First-principles data

| crystal | space group | system | functional | remark | result | expt. |
|---|---|---|---|---|---|---|
| Cd4Hg4Te3SSe4 | R3m | - | hybrid DFT (HSE06) | - | theoretical band-gap energy 0.28 eV | - |
| β-gallium(II) sulfide | - | nanosheet, 2 layers | r²SCAN+D3(BJ) | doubtful | hole effective mass mh* harmonically averaged over directions 4.328 m_e | - |
| Cu2InScO4 | P-3m1 | - | DFT-LDA | doubtful: it includes the strain energy of another functional's geometry | heat of formation -2.00 eV per atom | - |
| NbWAlC | P6_3mc | - | DFT (PBEsol) | - | density of states within about 0.4 eV of the Fermi energy 0.436 states/eV per atom | - |
| CoPdNi | P3m1 | (11-20) facet, 6.6 Å film | DFT (PBE) | - | workfunction 4.52 eV | - |
| In2GaAlN4 | P2_1 | zinc substitutional on gallium (ZnGa), 1 in 4 | DFT (PBEsol) | - | unit-cell parameter a 6.634 Å; cell length b 5.380 Å; c 6.727 Å; average distance from the dopant site to its 4 nearest neighbors 2.044 Å; change in average atomic volume 0.277 % | - |
| ZrSn3S8 | P-3m1 | - | PBE+D3(BJ) | - | cell volume per atom 22.3 Å^3/atom | - |
| germanium monoxide | P4/nmm | nanosheet, 2 layers | HSE06@PBE | - | theoretical band-gap energy 2.26 eV | - |
| ZrSiC2 | P6_3mc | - | DFT (PBE) | - | hole effective mass mh* harmonically averaged over directions 0.213 m_e | - |
| chlorargyrite (silver chloride) | - | (0 0 1) facet, 5.5 Å film | GLLB-SC | - | theoretical minimum direct band gap 4.039 eV | bulk AgCl (Fm-3m): smallest direct gap = 5.15 eV |
| Cu2ReBr6 | R-3 | - | rev-vdW-DF2 | - | maximum site-projected spin moment 2.159 Bohr magnetons | - |
| ordered Si0.5Sn0.5 | F-43m | neutral silicon monovacancy (VSi), 32-atom cell | DFT (r2SCAN) | doubtful: the moment doesn't fit the electron count, so bands are partly filled on this k-mesh | total spin magnetic moment of the cell 0.667 Bohr magnetons; maximum site-projected spin moment 0.064 Bohr magnetons | - |
| Ge2Si3 | Cm | - | DFT (r2SCAN) | - | theoretical maximum bandgap in the neighbourhood of the Fermi energy 0.631 eV; theoretical E_LUMO − E_HOMO 0.631 eV | - |
| IrCoSi2 | P2_1 | (0 0 1) facet, 9.2 Å film | DFT-LDA | - | workfunction 4.83 eV | - |
| In2AlP3 | Imm2 | (0 1 0) facet, 6.1 Å film | HSE06@PBE | - | theoretical band-gap energy 1.24 eV | - |
| CdBiO2Cl | P2_1/m | nanosheet, 1 layer | HSE06@PBE | - | theoretical band-gap energy 4.26 eV | - |